Within r²SCAN with HSE06 band edges, oxygen on the silicon site (O_Si) in C40 MoSi2 (in the growth that favours it most, with chemical potentials relative to the elements of -4.29 eV for O and -0.49 eV for Si) (remark: an unsure finite-size correction; not checked against measurements) is found to have a formation energy with Fermi level at valence band top (charge -2) of 4.22 eV and a formation energy with Fermi level at valence band top (charge -4) of 4.54 eV.
AlMe3 adsorbed on fluorinated bixbyite Y2O3(111), with 3.1 bridging F per nm² (coverage 0.52 per nm², intact) was studied in r²SCAN+rVV10 (remark: not checked against measurements; counts from the monomer, though the vapour can be largely dimers), where its adsorption energy (negative if bound) equals -2.56 eV.
a neutral Ba atom interacting with a neutral Pb atom in vacuum (lowest electronic state found, head-on collision, by centre-of-mass energy) was studied in scalar-relativistic PBE0 (remark: not checked against measurements), where its distance of closest approach (at 300 eV) equals 1.061 Å, its distance of closest approach (at 1000 eV) equals 0.794 Å and its distance of closest approach (at 3000 eV) equals 0.582 Å.
the transition state of the gas-phase oxygen transfer MoOCl3 + CO → MoCl3 + CO2 (doublet path) was studied in ωB97X-D3(BJ), where its Mo-O distance (breaking bond) equals 1.80 Å, its Mo-O Mayer bond order (breaking bond) equals 1.32, its C-O distance (forming bond) equals 1.60 Å and its C-O Mayer bond order (forming bond) equals 0.50.
Within r²SCAN+rVV10, the reaction O-[C5H13O2Si]* + MoO2Cl2 → O-MoOCl2(O[C5H13O2Si])* at a full inhibitor layer of trimethoxy(propyl)silane (bound by Si(nPr)(OMe)3 + H* → SiC5H13O2* + CH4O; 2.8 per nm²), less one molecule per cell, on amorphous SiO2 film surface with an areal OH density of 4.1/nm² (1.45 nm² cell) (remark: not checked against measurements; one patch of a glass that a learned potential made; the slab has a lower form) is found to have a reaction energy (from the separated reactants to the adsorbed products) of -0.26 eV.
Within LDA on r²SCAN+rVV10 geometries, a freestanding (100)-oriented rutile TiO2 (P42/mnm) film 6 cation layers thick (2×2 cell, with 3 HF taken up on each face per 54 Å² cell) (remark: not checked against measurements; these methods wrongly put other TiO2 phases below rutile) is found to have an energy relative to the bulk rutile (P42/mnm) phase and free HF at 0 K of -106.7 meV per cation.
adsorbed Zn cluster of size n = 5 on Si(111) whose top Si atoms each carry one H (lowest form found, unreacted with the surface) was studied in PBEsol (remark: the same calculation in r2SCAN+rVV10 missed its lab check), where its binding energy per atom against isolated adatoms (positive if bound) equals 0.36 eV, its energy to detach one atom as an isolated adatom equals 0.37 eV, its energy per atom relative to the bulk metal equals 1.15 eV, its binding energy per atom against free atoms (positive if bound) equals 0.44 eV and its energy to split into adsorbed clusters of 3 and 2 atoms equals 0.85 eV.
an N vacancy near the Si3N4/polar-GaN interfaces (1.2 Å into the amorphous Si3N4 from interface 1, the Ga face, (0001), of GaN against Si3N4, at a site bonded to 1 Ga + 2 Si) was studied in r2SCAN (remark: one site in one model; the same calculation in HSE06 missed its lab check), where its effective correlation energy U (charge +2) equals -0.51 eV, its effective correlation energy U (charge +1) equals 2.14 eV and its effective correlation energy U (charge 0) equals 0.18 eV.
An In atom (bonded to 6 O; 3.53 Å from the defect) at interstitial H (charge -1; as H on metal; nearest metals In at 1.9 Å, Zn at 1.9 Å, Zn at 3.0 Å, In at 3.1 Å and In at 3.3 Å) in amorphous oxide with a metal composition of In:Ga:Zn = 5:1:6 was studied in r2SCAN (remark: such values missed their lab check, which had only other elements; a learned potential made the glass; usually not the lowest form at this charge), where its quadrupole coupling C_Q of ¹¹⁵In equals -132 MHz and its field-gradient asymmetry η equals 0.34.
Sr3Al2Si2 (space group Immm, no. 71) (r2SCAN structure, axes a < b < c) was studied in r2SCAN, where its mean Fermi velocity equals 4.84 ×10⁵ m/s.
Within r²SCAN-D4//ωB97X-D3(BJ), gaseous CoS2⁻ (quintet, anion of: cobalt disulfide) (remark: the triplet is spin-contaminated, so the true gap may differ much; a ground state's spin is unsure) is found to have an electronic energy of the triplet relative to the quintet of 0.30 eV.
the gas-phase dissociative electron attachment e⁻ + SiF2(OSiMe3) → SiF(OSiMe3)⁻ + F was studied in B2GP-PLYP-D3(BJ)//ωB97X-D3(BJ) (remark: not checked against measurements), where its thermochemical threshold energy at 0 K equals 4.54 eV.
Within r2SCAN, a Zn atom (bonded to 4 O; 3.42 Å from the defect) at an O vacancy holding one H (charge +1; as H on metal; the missing O was bonded to 3 In and 1 Ga; nearest metals Ga at 1.9 Å, In at 2.3 Å, In at 2.4 Å, In at 2.5 Å and In at 3.0 Å) in InGaZnO4 (amorphous, low density, 5.53 g/cm³) (remark: such values missed their lab check; a learned potential made the glass) is found to have a quadrupole coupling C_Q of ⁶⁷Zn of 12.8 MHz and a field-gradient asymmetry η of 0.53.
Within r2SCAN, the V_Sc–F complex in Al3Sc (space group Pm-3m, no. 221) (F next to 3 Al) (remark: not checked against measurements) is found to have a binding energy of interstitial F to the vacancy (positive if they attract, without zero-point energy) of 0.93 eV and a binding energy of interstitial F to the vacancy (positive if they attract, with zero-point energy) of 0.93 eV.
The reaction [C3H4F3S]* + MoCl5 → Cl* + [C3H4F3S]MoCl4 at a full inhibitor layer of CF3C2H4SH (bound by CF3C2H4SH + OH* → C3H4SF3* + H2O; 2.7 per nm²), less one molecule per cell, on amorphous Al2O3 film surface with an areal OH density of 7.2/nm² (1.11 nm² cell, gas at 10 Pa) was studied in transition-state theory on optB88-vdW//r²SCAN+rVV10 (remark: not checked against measurements; from a constrained structure, not a true saddle; one patch of a glass that a learned potential made; the products lie above the transition state; the slab has a lower form; with estimated vibrations), where its log10 of the net rate per site in s⁻¹, ignoring competing reactions (250 °C) equals 4.1, its log10 of the net rate per site in s⁻¹, ignoring competing reactions (400 °C) equals 4.1 and its log10 of the net rate per site in s⁻¹, ignoring competing reactions (550 °C) equals 4.0.
the first transition state in the aqueous cleavage of the Ge-Si bond of Ge(OSiH3)2(SiH3)-SiH3 (a cluster model of SiGe under its native oxide) by OH⁻ (3 further explicit waters, etchant at 1 mol/L, associative path; at this point: Ge-O forms and H transfer) was studied in ωB97M-V/SMD//B3LYP-D4, where its Ge-Si Wiberg bond order (bond to the leaving group) equals 0.93, its intrinsic atomic orbital charge on the central Ge equals 0.83 e, its intrinsic atomic orbital charge on the leaving Si equals 0.43 e and its Ge-O Wiberg bond order (forming bond) equals 0.19.
Si-terminated TaSi2(10-12) with one Ta atom 0.8 Å below the surface replaced by Ga (Ga relaxes off the site) was studied in RPBE on rescaled rev-vdW-DF2 geometries (remark: the same calculation in rev-vdW-DF2 missed its lab check on pure metals), where its substitution energy (Ga taken from gaseous GaH3 minus 3/2 H2, Ta returned to solid Ta) equals 0.56 eV and its segregation energy (from the like site 4.2 Å deep, negative if this site is favored) equals -2.14 eV.
A Ga atom (neighbours O at 1.89, 1.93, 1.94 and 2.05 Å; H at 1.63 Å; nearest metal Zn at 3.18 Å; 1.63 Å from the defect) at an O vacancy holding one H (charge -1; as H on metal; the missing O was bonded to 2 In and 2 Ga; nearest metals Ga at 1.8 Å, Ga at 2.2 Å, In at 2.3 Å, In at 2.3 Å and Ga at 3.4 Å) in amorphous In-Ga-Zn oxide (In:Ga:Zn = 4:1:1) was studied in r2SCAN (remark: not checked against measurements; a learned potential made the glass; the structure isn't a minimum in HSE06; it may ionize in a larger cell; metals trap two of the electrons, and in HSE06 such forms are almost never as stable as charge +1; without the cell's charged background, about 0.2 eV higher per unit of positive charge; with the core hole its sign may differ), where its initial-state Ga 1s binding-energy shift (relative to its element's mean in the defect-free film) equals 0.16 eV and its initial-state Ga 1s binding-energy shift (relative to the same atom without the defect) equals 0.18 eV.
Within optB88-vdW//rev-vdW-DF2, O loss from MoO((CH3)3CN)* on the Mo(110) facet giving Mo((CH3)3CN)* + O* (remark: the same calculation in rev-vdW-DF2 missed its lab check; a ligand is bound by another atom than usual; the saddle has no imaginary mode on a rigid slab; the barrier may be too low, as DFT didn't follow the whole path; an earlier saddle may be higher) is found to have an activation barrier from the adsorbed reactant of 0.45 eV.
One H2O molecule in amorphous SiO_x network with stoichiometry x = 1.75 (represented by Si40O70) (at one cell's bottleneck, in a ring of 7 Si and 5 O atoms, centred 1.97 Å from the nearest atom of the undisturbed glass, closest contact H to O 2.16 Å, at the transition state) was studied in r²SCAN+rVV10 (remark: the glass is a bond-switching model), where its Bader charge of the molecule equals 0.01 e, its longest bond length in the molecule equals 0.969 Å, its largest displacement of an atom of the glass equals 0.52 Å and its strain energy of the glass equals 0.45 eV.
The reaction Zr* + F* + HCl(g) → ZrCl* + HF(g) at a top Zr atom (originally bonded to 6 F) on β-ZrF4(100) (1.54 nm² cell) was studied in r²SCAN+rVV10 (remark: not checked against measurements), where its reaction energy of the ligand's uptake equals 0.26 eV.
Within HSE06 on r²SCAN+rVV10 geometries, antipolar orthorhombic (Pbca) ZrO2 with La on 3.12% of the cation sites, Ga on 3.12% of the cation sites and compensating vacancies on 1.56% of the O sites (stress-free, one quasi-random Zr30LaGaO63 cell) (remark: not checked against measurements) is found to have a calculated band gap (counting any defect levels) of 5.21 eV.
Within rev-vdW-DF2//r²SCAN+rVV10, the reaction HF(g) → HF(surface, split or whole) on surface-hydroxylated hexagonal La2O3(0001) with a rearranged, OH-bearing structure, after adsorption of 5.0 × 10¹⁴ HF molecules/cm² (1.20 nm² cell) (remark: not checked against measurements; a rebuilt layer, which a real surface needn't reach) is found to have a mean reaction energy (from zero up to this coverage) of -1.91 eV and a mean reaction energy (from 3.3 per nm² up to this coverage) of -1.93 eV.
A complex of a hydrogen interstitial defect and carbon on the nitrogen site (H_i–C_N) in β-Si3N4 (charge -1, spin 1/2, on the N site with 3 Si at a mean 1.74 Å, about Cs symmetry, nucleus: Si with 4 N at 1.73 to 1.84 Å, with the most spin, mean of 2 alike) was studied in HSE06 (remark: this charge is never the stable one), where its net spin on the atom (in its Voronoi cell) equals 0.222 electrons, its net s spin on the atom (in its PAW sphere) equals 0.006 electrons, its net p spin on the atom (in its PAW sphere) equals 0.051 electrons and its net d spin on the atom (in its PAW sphere) equals 0.034 electrons.